Calculated properties

compound & symmetry & case & method & remark & result \\
\hline
a-InGaZnO4 model prepared by cooling at 3 K/ps & - & O atom (bonded to 2 In and 2 Zn at 1.96 to 2.33 Å), defect-free, melt-quenched sample 3 & r2SCAN with semicore states & such values missed their lab check; a learned potential made the glass; the sign means little, as η is near 1 & quadrupole coupling C_Q of ¹⁷O -2.24 MHz \\
the aqueous cleavage of the Si-O bond of Si(OH)3-OSiH3 (a cluster model of SiO2) by water & - & 3 further explicit waters, in pure water, associative path & ωB97M-V/SMD//B3LYP-D4 & this method missed its lab check; in ωB97M-V/SMD it lies below a neighboring minimum, so is no barrier from that side & Gibbs energy of the first transition state relative to the separated reactants (Si-O forms, 25 °C) 54.0 kJ/mol; Gibbs energy of the second transition state relative to the separated reactants (2 H transfers, 25 °C) 82.8 kJ/mol; Gibbs energy of the third transition state relative to the separated reactants (H transfer, 25 °C) 79.6 kJ/mol \\
CH2(a) → CH(a) + H(a) on NiSi(111)-Ni/Si & - & - & harmonic transition-state theory on optB88-vdW//rev-vdW-DF2 & the same calculation in rev-vdW-DF2 missed its lab check on barriers & log10 of the forward rate constant in s⁻¹ (200 °C) 1.0; log10 of the forward rate constant in s⁻¹ (300 °C) 3.1; log10 of the forward rate constant in s⁻¹ (400 °C) 4.7; log10 of the backward rate constant in s⁻¹ (300 °C, per site at unit coverages) 2.4 \\
adsorbed CH3CH(CH3)CH(CH3)CH3 on the Ru/Si-terminated (110) surface of CsCl-type RuSi & - & - & rev-vdW-DF2 & - & longest C-C bond length within the adsorbate 1.54 Å; C-H bond length within the adsorbate 1.14 Å \\
gaseous IrMeCl2 & - & name: dichloro(methyl)iridium & PBE0-D3(BJ)//ωB97X-D3(BJ) & not checked against measurements & vertical ionization energy 9.23 eV; vertical electron affinity 2.47 eV; adiabatic electron affinity 2.64 eV; anion vertical detachment energy 2.79 eV \\
a free-standing (001) film of 6 cation layers cut from polar orthorhombic (Pca21) HfO2 & - & polar axis c, in-plane lattice relaxed, with areas as cut, bare, faces named by its polarization as cut & r2SCAN+rVV10 & not checked against measurements & energy of the crystal that it was cut from relative to the bulk monoclinic (P21/c) phase 44.8 meV per cation \\
the reaction SiCl3F* → SiCl2F* + Cl* on Si-terminated hexagonal MoSi2(10-11) & - & - & rev-vdW-DF2 & - & Si-Cl distance in the transition state (breaking bond) 2.25 Å; magnitude of the transition state's imaginary frequency (rigid slab) 72 cm-1; net Bader charge on the adsorbate in the transition state -0.32 e; zero-point correction to the forward barrier -0.03 eV \\
the gas-phase dissociation InMe(dmp)⁺ → InMe⁺ + dmp & - & dmp: 3-dimethylaminopropyl & ωB97M-V//ωB97X-D3(BJ) & not checked against measurements & dissociation energy at 0 K 4.06 eV \\
Mo(110)-(2×1) with 0.5 ML of O in threefold hollow sites & - & O atom (bonded to C, and to 2 Mo of the surface) of intact adsorbed butanal, coverage 0.89 × 10¹⁴ cm⁻² & r2SCAN+rVV10 & - & bond length O-C 1.40 Å; shortest bond length O-Mo (to the surface) 2.06 Å; longest bond length O-Mo (to the surface) 2.21 Å; height above the adsorbate-free surface's top heavy atom 0.6 Å \\
clean Ru(0001) surface & - & reaction Ti(NMe2)4 → C8H23N4Ti* + H* (by C-H scission; Ti(NMe2)4 = tetrakis(dimethylamido)titanium) at a full inhibitor layer of acetic acid (bound by AcOH → C2H3O2* + ½ H2; 7.6 per nm²), 1.57 nm² periodic slab, gas held at 10 Pa & transition-state theory on r2SCAN+rVV10 & not checked against measurements; from a constrained structure, not a true saddle; the inhibitors move aside, over an unknown barrier; with estimated vibrations & Arrhenius activation energy of the reaction from the adsorbed state (250 °C) 3.70 eV; log10 of the prefactor of the reaction from the adsorbed state in s⁻¹ (250 °C) 8.1; log10 of the rate constant of the reaction from the adsorbed state in s⁻¹ (250 °C) -27.6; log10 of the reaction probability per collision (250 °C) -42.2 \\
SrPtIn4 & Cmcm, No. 63 & DFT-r2SCAN optimised structure, a_0 < c_0 < b_0 & HSE06 + Boltzmann transport with a constant mean free path & not checked against measurements & transverse orbital magnetoresistance Δρ/ρ (averaged over three axes, with field times mean free path at 100 T nm) 3.4 %; transverse orbital magnetoresistance Δρ/ρ (averaged over three axes, with field times mean free path at 1000 T nm) 63 %; longitudinal orbital magnetoresistance Δρ/ρ (averaged over three axes, with field times mean free path at 100 T nm) 1.2 %; longitudinal orbital magnetoresistance Δρ/ρ (averaged over three axes, with field times mean free path at 1000 T nm) 19 % \\
a-Si3N4 with 4.3 NH2/nm² and 4.3 NH/nm² & - & RuO4 adsorbed on a full inhibitor layer of 1,2,4-triazole (bound by triazole + NH2* → C2H2N3* + NH3; 3.4 per nm²), supercell area of 1.16 nm² & transition-state theory on rev-vdW-DF2//r2SCAN+rVV10 & not checked against measurements; one patch of a glass that a learned potential made; the slab has a lower form; with estimated vibrations & Arrhenius activation energy of molecular desorption (250 °C) 0.37 eV; log10 of the rate constant of molecular desorption in s⁻¹ (150 °C) 11.0; log10 of the rate constant of molecular desorption in s⁻¹ (250 °C) 11.8; log10 of the rate constant of molecular desorption in s⁻¹ (350 °C) 12.4 \\
VSi2 & P6_222, No. 180 & (10-10) surface plane, outer planes as cut: V/Si2/Si/V2 at depths of 0.0/0.6/1.3/2.0 Å & r2SCAN+rVV10//rev-vdW-DF2 & not checked against measurements & surface energy (at mid-range chemical potentials) 2.86 J/m2 \\
wurtzite GaN & P6_3mc, No. 186 & F–F defect pair (F(N)–F(N)), defect charge of +2 & DFT-r2SCAN & such values missed their lab check & initial-state N 1s binding-energy shift from the perfect crystal (one atom 4.9 Å from the defect's centre) 0.74 eV \\
atomic N adsorbed on α-cristobalite SiO2(101) with 4.9 F per nm² & - & coverage 0.61 per nm², reacted: NO (with O from the surface, on Si) & ωB97M-V//r2SCAN+rVV10 & not checked against measurements; other products may be lower & reactive adsorption energy from the gas (negative if exothermic) -0.58 eV \\
single F atom inserted into amorphous Ta2N & - & most favorable site in a single supercell, 2.15, 2.19 and 2.26 Å from nearby Ta atoms, zero-point energy not included & DFT-r2SCAN & not checked against measurements; a learned potential made the glass & solution energy at the most stable site (per atom, from F2 gas) -3.52 eV \\
Ge–Ge bond scission in GeH2(GeH3)-GeH3 (Ge cluster model) by aqueous OH⁻ in the presence of N(CH3)4⁺ & - & 1 M pre-complexed etchant, +3 explicit H2O, direct reaction, no adduct formed & LC-ωPBE-D3(BJ)/SMD//B3LYP-D4 & this method missed its lab check & Gibbs energy of the reactant complex relative to the separated reactants (25 °C) 18.2 kJ/mol; Gibbs energy of the intermediate relative to the separated reactants (with the bond broken and a new group on the center, 25 °C) 91.4 kJ/mol; Gibbs energy of the second transition state relative to the separated reactants (H transfer, 25 °C) 107.2 kJ/mol; Gibbs energy of the product complex relative to the separated reactants (25 °C) 31.3 kJ/mol \\
a-MoO3 with 4.1 OH/nm² (Mo native oxide model) & - & reaction O-H* + Hf(NMe2)4 → O-Hf(NMe2)3* + HNMe2 (Hf(NMe2)4 = tetrakis(dimethylamido)hafnium) at a full inhibitor layer of aniline (bound by aniline + OH* → C6H6N* + H2O; 2.7 per nm²), less one molecule per cell,, 1.46 nm² periodic slab, gas held at 10 Pa & transition-state theory on optB88-vdW//r2SCAN+rVV10 & not checked against measurements; from a constrained structure, not a true saddle; one patch of a glass that a learned potential made; the true top may be higher; with estimated vibrations & log10 of the net rate per site in s⁻¹, ignoring competing reactions (150 °C) 4.1; log10 of the net rate per site in s⁻¹, ignoring competing reactions (250 °C) 4.1; log10 of the net rate per site in s⁻¹, ignoring competing reactions (350 °C) 4.0 \\
gaseous MoBr(CO) & - & name: bromo(carbonyl)molybdenum & ωB97M-V//ωB97X-D3(BJ) & not checked against measurements & vertical ionization energy 8.25 eV; adiabatic ionization energy 7.89 eV; vertical electron affinity 1.11 eV; adiabatic electron affinity 1.39 eV; anion vertical detachment energy 1.73 eV \\
Cu & Fm-3m, No. 225 & Sb replacing Cu at the coherent twin interface with (111) twin plane & DFT-r2SCAN & this method missed its lab check & change in the fault energy per 1% of sites (estimated for a dilute random solution) -5.7 mJ/m² \\
ordered Hf0.5Zr0.5O2 & Pc, No. 7 & F–H defect pair (F(O)–H(i)), polar orthorhombic phase, Hf and Zr in alternate (001) planes, charge -1, spin 1/2, on the O site with 1 Hf and 2 Zr at a mean 2.11 Å, about C1 symmetry, nucleus: Zr with 1 H at 2.04 Å, 6 O at 2.06 to 2.55 Å and 1 F at 2.50 Å, 3.51 Å from the atom with the most spin & PBEsol on HSE06 geometries & hardly checked against measurements for such a metal; this charge is never the stable one; much of the isotropic part may be the PAW potential's error; the isotropic part is numerically unsure by about 3 MHz; the orbital term is left out, and may be large; the isotropic part lacks core polarization & isotropic ⁹¹Zr hyperfine coupling a 6.49 MHz \\
AlMe2Cl adsorbed on AlN(0001), with three F for every four top Al atoms & - & molecularly adsorbed at 1.00 per nm² & RPBE-D3//r2SCAN+rVV10 & not checked against measurements; the slab has an unscreened polarization field; at best metastable, as a reacted form is lower in r2SCAN+rVV10; a bond of the surface opens & adsorption energy (against half a free [AlMe2Cl]2 molecule) -2.23 eV \\
elementary step NiCl* + H* ⟶ Ni* + HCl* on Al/Ni-terminated NiAl(110) & - & - & harmonic transition-state theory on rev-vdW-DF2 & this method missed its lab check on barriers; only an estimate, as no saddle converged & log10 of the forward rate constant in s⁻¹ (200 °C, per site at unit coverages) -1.8; log10 of the forward rate constant in s⁻¹ (300 °C, per site at unit coverages) 1.2; log10 of the forward rate constant in s⁻¹ (400 °C, per site at unit coverages) 3.2; log10 of the backward rate constant in s⁻¹ (300 °C, per site at unit coverages) 13.1 \\
removal of one hydrogen atom from an isolated CH3Cl molecule to leave CH2Cl & - & - & r2SCAN-D4//ωB97X-D3(BJ) & not checked against measurements & bond dissociation energy at 0 K 3.97 eV \\
polar orthorhombic ZrO2 (space group 29) with cation-site Sr at 3.12% and compensating O vacancies on 1.56% of the O sublattice & - & uniform cation-plane-crossing switching path through Pbcm (oxygen crosses), (111) film, ε_biax = -3%, one quasirandom Zr31SrO63 cell & r2SCAN+rVV10 & this method missed its lab check; real films switch at far lower fields & intrinsic coercive field from the path's steepest slope (forward) 12.4 MV/cm; intrinsic coercive field from the path's steepest slope (backward) 15.2 MV/cm \\
amorphous In-Ga-Zn oxide (In:Ga:Zn = 1:3:2) & - & Ga atom (bonded to 4 O at 1.82 to 1.85 Å), defect-free, quenched sample 4 & r2SCAN with semicore states & such values missed their lab check; a learned potential made the glass & quadrupole coupling C_Q of ⁷¹Ga -12.8 MHz \\
H2O + SiF(OH)(OSiH3)2 reaction yielding SiH3(OH) + SiF(OH)2(OSiH3) in water & - & 1 M in pure H2O, no dissociation, no explicit solvent waters & ωB97M-V/SMD//B3LYP-D4 & checked against only a few measurements & Gibbs energy of reaction at 25 °C 4.1 kJ/mol; electronic energy of reaction 18.5 kJ/mol \\
pair of neutral O and Fe atoms in vacuum & - & lowest-energy electronic solution found & scalar-relativistic r2SCAN & - & highest occupied orbital energy (0.4 Å apart) -5.79 eV; highest occupied orbital energy (0.45 Å apart) -4.29 eV; highest occupied orbital energy (0.5 Å apart) -3.78 eV; highest occupied orbital energy (0.6 Å apart) -3.65 eV; highest occupied orbital energy (0.7 Å apart) -3.53 eV; highest occupied orbital energy (0.8 Å apart) -3.43 eV \\
CH3CHCH2* dissociation to CH2CHCH2* + H* on CO/Rh(111) with 9.9 CO species/nm² & - & A = 1.01 nm² & rev-vdW-DF2 & not checked against measurements & reaction energy (each species adsorbed separately) -0.20 eV \\
the gas-phase dissociative ionization e⁻ + OCH3 → CH3⁺ + O + 2 e⁻ & - & parent molecule: methoxy radical & CCSD(T)//ωB97X-D3(BJ) & not checked against measurements & thermochemical threshold energy at 0 K 13.57 eV \\
anatase TiO2 (001) (bulk I41/amd, free-standing slab, 5 cation layers) & - & without adsorbed species & r2SCAN+rVV10 & not checked against measurements & surface energy (mean of both faces) 1.36 J/m2; magnitude of the difference between its faces' vacuum levels 0.00 eV \\
gaseous SnH3(NMe2) & - & name: (dimethylamido)trihydridotin & ωB97X-D3(BJ) & - & Hirshfeld charge on the Sn atom 0.44 e; least positive Hirshfeld charge on one lone H on the central Sn -0.10 e; most positive Hirshfeld charge on one lone H on the central Sn -0.09 e; Hirshfeld charge on the dimethylamido ligand -0.17 e \\